Calculated properties

1. Zn-for-Si substitution at the β-Si3N4(0001)/Si-terminated CoSi2(111) CSL interface, one solute atom per 0.49 nm², matched at 4:1 surface cells, rotated by 0°, Si3N4 strained by -1.2% and -1.2%: r²SCAN (remark: not checked against measurements; an idealized interface, with no sites tried inside the Si3N4; depends on the coverage, as the cell is narrow) segregation energy from a substitutional site in bulk CoSi2 (negative if bound) (most stable site) -0.34 eV